Computed values

r2SCAN predicts that Ba$_{2}$CaGa$_{3}$Sn$_{4}$ (space group P$\bar{4}$m2, tetragonal) has a volume-normalized absorption cross section of a small nanosphere in water (400–700 nm) of 15 μm²/μm³ and a volume-normalized absorption cross section of a small nanosphere in water (700–1350 nm) of 6.2 μm²/μm³. r2SCAN gives Pd$_{4}$AlGe (space group Pmc2$_{1}$, orthorhombic) a volume-normalized absorption cross section of a small nanosphere in water (400–700 nm) of 18 μm²/μm³ and a volume-normalized absorption cross section of a small nanosphere in water (700–1350 nm) of 4.6 μm²/μm³. r2SCAN gives TiIrGa5 (space group P4/mmm) a volume-normalized absorption cross section of a small nanosphere in water (400–700 nm) of 14 μm²/μm³ and a volume-normalized absorption cross section of a small nanosphere in water (700–1350 nm) of 6.4 μm²/μm³. r2SCAN predicts that Ta$_{14}$NbSn (space group Cmmm, orthorhombic) has a volume-normalized absorption cross section of a small nanosphere in water (400–700 nm) of 16 μm²/μm³ and a volume-normalized absorption cross section of a small nanosphere in water (700–1350 nm) of 4.6 μm²/μm³.